DFT results

| crystal | space group | case | method | remark | result |
|---|---|---|---|---|---|
| w-AlN | - | point defect C_N, charge +2, spin 1/2, about Cs symmetry, nucleus: Al with 4 N at 1.86 to 2.01 Å, 3.02 Å from the atom with the most spin, mean of 2 alike | PBEsol on HSE06 geometries | this charge is never the stable one; the ground state is unsure | ²⁷Al quadrupolar coupling constant 10.3 MHz; spin density integrated over the atom's Voronoi cell 0.015 electrons |
| alpha-Al₂O₃ | R3̄c, no. 167 | nearest-neighbor Ge_Al–V_Al pair, charge +1, spin 3/2, about C3 symmetry, nucleus: Al with 6 O at 1.84 to 1.99 Å, 1.87 Å from the atom with the most spin, mean of 3 alike | DD-PBE0 on HSE06 geometries | a state with opposed spins is lower; the ground state is unsure | ²⁷Al quadrupolar coupling constant -2.13 MHz; spin density integrated over the atom's Voronoi cell -0.005 electrons |
| InGaZnO₄ | P2/m, no. 10 | nearest-neighbor Al_Ga–Fᵢ pair, Ga and Zn ordered in rows, charge 0, spin 1/2, about C1 symmetry, nucleus: Al with 1 F at 1.78 Å and 5 O at 1.83 to 2.07 Å, part of the defect, 2.07 Å from the atom with the most spin | PBEsol on HSE06 geometries | - | ²⁷Al quadrupolar coupling constant -7.91 MHz; spin density integrated over the atom's Voronoi cell -0.002 electrons |
| rutile (TiO₂) | - | nearest-neighbor Al_Ti–V_O pair, charge +2, spin 1/2, about C1 symmetry, nucleus: Al with 5 O at 1.77 to 1.92 Å, part of the defect, 1.92 Å from the atom with the most spin | DD-PBE0 on HSE06 geometries | - | ²⁷Al quadrupolar coupling constant 7.12 MHz; spin density integrated over the atom's Voronoi cell -0.008 electrons |
| HfZrO4 | Pc | Al on Hf's site next to a vacancy of O, polar orthorhombic phase, Hf and Zr in alternate (001) planes, charge 0, spin 1/2, on the O site with 2 Hf and 2 Zr at a mean 2.19 Å, about C1 symmetry, nucleus: Al with 6 O at 1.90 to 2.14 Å, part of the defect, 3.79 Å from the atom with the most spin | DD-PBE0 on HSE06 geometries | - | ²⁷Al quadrupolar coupling constant -4.28 MHz; spin density integrated over the atom's Voronoi cell 0.002 electrons |
| Si₂N₂O | Cmc2₁, no. 36 | point defect Al_Si, charge +1, spin 1, about C1 symmetry, nucleus: Al with 1 O at 1.67 Å and 3 N at 1.79 to 1.90 Å, part of the defect, 1.88 Å from the atom with the most spin | r2SCAN on HSE06 geometries | the sign means little, as η is near 1 | ²⁷Al quadrupolar coupling constant -10.4 MHz |
| α-quartz SiO₂ | P3₂21, no. 154 | nearest-neighbor Al_Si–Al_Si pair, charge -1, spin 1/2, about C1 symmetry, nucleus: Al with 4 O at 1.70 to 1.82 Å, part of the defect, 1.82 Å from the atom with the most spin | DD-PBE0 on HSE06 geometries | - | ²⁷Al quadrupolar coupling constant 11.6 MHz; spin density integrated over the atom's Voronoi cell -0.005 electrons |
| β-Si₃N₄ | - | nearest-neighbor Al_Si–Oᵢ pair, charge 0, spin 1/2, about C1 symmetry, nucleus: Al with 4 N at 1.80 to 1.99 Å and 1 O at 1.99 Å, part of the defect, 1.99 Å from the atom with the most spin | DD-PBE0 on HSE06 geometries | - | ²⁷Al quadrupolar coupling constant 17.7 MHz; spin density integrated over the atom's Voronoi cell -0.004 electrons |